Computed values

| crystal | case | theory | remark | result |
|---|---|---|---|---|
| clean Si(001)-(2×1) | reaction Si3H8(g) → SiH(SiH3)2* + H* (dissociative adsorption) at the two atoms of one dimer (bare Si and bare Si), 2.36 nm² cell | transition-state theory on HSE06-D3(BJ)//r2SCAN+rVV10 | r2SCAN+rVV10 missed its lab check on barriers | log10 r (r in s⁻¹ per free site), from the gas phase at 1 Torr and 600 °C 4.3; log10 r (r in s⁻¹ per free site), from the gas phase at 1 Torr and 800 °C 3.7; log10 r (r in s⁻¹ per free site), from the gas phase at 1 Torr and 1000 °C 3.3; lg(k/s⁻¹), adsorbed state → TS, at 400 °C 9.9; lg(k/s⁻¹), adsorbed state → TS, at 600 °C 10.5; lg(k/s⁻¹), adsorbed state → TS, at 800 °C 10.9 |
| α-cristobalite SiO2(101) with 4.9 single silanols per nm² | etch step (*CH2)(*O)2SiF + H2O(g) → (*O)2SiF(OH) + *CH3 (H2O breaking the Si-C back bond; CH2 in place of one of the site's O neighbours), 1.63 nm² cell | transition-state theory on r2SCAN+rVV10 | this method missed its lab check on barriers | log10 r (r in s⁻¹ per free site) from the gas phase at 1 Torr, 25 °C -27.9; log10 r (r in s⁻¹ per free site) from the gas phase at 1 Torr, 250 °C -15.2; log10 r (r in s⁻¹ per free site) from the gas phase at 1 Torr, 600 °C -8.2; log10 of the rate coefficient in s⁻¹ for crossing the activation barrier from the adsorbed state, 25 °C -26.3; log10 of the rate coefficient in s⁻¹ for crossing the activation barrier from the adsorbed state, 250 °C -9.8; log10 of the rate coefficient in s⁻¹ for crossing the activation barrier from the adsorbed state, 600 °C -1.0 |